hexagonal dysprosium aluminate (DyAlO<sub>3</sub>) (P6<sub>3</sub>/mmc, no. 194) by r2SCAN -> volume 11.8 Å³/atom
cubic potassium thallium aluminum fluoride (KTl<sub>2</sub>AlF<sub>6</sub>) (Fm-3m, no. 225) by r2SCAN (remark: without LO-TO splitting) -> highest zone-center phonon 578 cm-1
rhombohedral Lu<sub>2</sub>H<sub>3</sub>Br<sub>2</sub> (R-3m, no. 166) by r²SCAN+rVV10 -> width of the clear window above the lowest plasmon 0.14 eV, width of the hyperbolic range of photon energy 0.90 eV, chroma C* 6, lightness L* 53, redness a* -5, yellowness b* -1
LiCdPS3 (Cc) by r2SCAN -> magnetic moment 0.00 μB/atom